Calculated properties

Within DFT-HSE06, HgGaAlSiAs4 in P-42_1m is found to have an E_form of -0.29 eV per atom.
Within DFT-r2SCAN, ScHf2ZrC3N in R3m is found to have an E_form of -1.27 eV per atom.